Computed values

An O atom (bonded to 2 Ga and 1 Zn at 1.82 to 2.14 Å) in low-density non-crystalline InGaZnO4 (mass density 4.75 g/cm³) (defect-free, quenched sample 2) was studied in LAK on r2SCAN geometries (remark: such values missed their lab check; a learned potential made the glass), where its quadrupole coupling C_Q of ¹⁷O equals -5.12 MHz.